Computed values

compound	space group	system	theory	remark	isotropic hyperfine parameter a for ²⁷Al [MHz]	²⁷Al dipolar hyperfine coupling b (A∥ = a_iso + 2b) [MHz]
alpha-alumina	R-3c, #167	nearest-neighbor Hf(Al)–Si(Al) pair, charge +1, spin 1/2, about C3 symmetry, nucleus: Al with 6 O at 1.81 to 2.01 Å, 3.8 Å from the atom with the most spin, mean of 3 alike	DD-PBE0 on HSE06 geometries	this charge is never the stable one; the isotropic part lacks core polarization	8.67	0.90
2H-aluminum nitride	-	nearest-neighbor O(N)–Zr(Al) pair, charge 0, spin 1, about Cs symmetry, nucleus: Al with 4 N at 1.84 to 1.90 Å, 3.26 Å from the atom with the most spin, mean of 2 alike	DD-PBE0 on HSE06 geometries	the ground state is unsure; the isotropic part lacks core polarization	13.2	0.88